Computed values

| crystal | case | method | remark | segregation energy from layer 9 to layer 3 (beneath a dimer row), negative if favorable [eV] | segregation energy to the 4th atomic layer from the 9th, between the dimer rows (negative = energetically favored) [eV] | segregation energy from the ninth to the sixth atomic layer, negative if favourable [eV] |
|---|---|---|---|---|---|---|
| 2×1-reconstructed clean Si(001) surface at −1.5% biaxial in-plane strain | neutral S atom on Si's site, 2.29 nm² cell | RPBE//r²SCAN+rVV10 | r2SCAN+rVV10 missed its lab check; its electronic state is in doubt; may include the trapping of the dopant's carrier | -1.00 | -0.20 | -0.09 |